First-principles data

Q: What does DFT (r2SCAN) give for a (201)-oriented LaPd3Si surface (space group P4/nmm)?
A: The γ_surf is 1.16 J m⁻².

Task: estimate the DFT (r2SCAN) result for a (10-1)-oriented Pb2P2S6 surface (space group P21/c).
Answer: γ_surf 0.17 J m⁻²

Task: estimate the r2SCAN+rVV10 result for the (111) surface of Nb6I13F (space group Cmc21).
Answer: γ_surf 0.17 J m⁻²

Task: estimate the DFT (r2SCAN) result for a (13-3)-oriented Cu2SiSe2S surface (space group Cc) (remark: may be polar).
Answer: γ_surf 0.37 J m⁻²

Task: estimate the DFT (r2SCAN) result for the (010) surface of La23TcO25(O2)11F (space group Pm).
Answer: γ_surf 0.99 J m⁻²

Q: What does DFT (r2SCAN) give for a (001)-oriented Pt4AgAu surface (space group C2/m)?
A: The γ_surf is 0.92 J m⁻².

Q: What does DFT (r2SCAN) give for a (111)-oriented La3Ir3O11 surface (space group Pn-3)?
A: The γ_surf is 1.39 J m⁻².

Task: estimate the DFT (r2SCAN) result for a (010)-oriented Bi8In3IrTa3SbO28 surface (space group P1) (remark: may be polar).
Answer: γ_surf 0.87 J m⁻²

Q: What does DFT (PBEsol) give for a (123)-oriented Ti5Ga2 surface (space group Imma)?
A: The γ_surf is 2.07 J m⁻².

Q: What does DFT (r2SCAN) give for a (0001)-oriented Sc2Zr3HgB8Bi surface (space group P3m1)?
A: The γ_surf is 0.35 J m⁻².

Q: What does DFT (r2SCAN) give for a (331)-oriented TcFeAl2 surface (space group Fm-3m)?
A: The γ_surf is 2.07 J m⁻².

Task: estimate the DFT (r2SCAN) result for the (331) surface of Ti3VRe2O (space group Fd-3m).
Answer: γ_surf 2.71 J m⁻²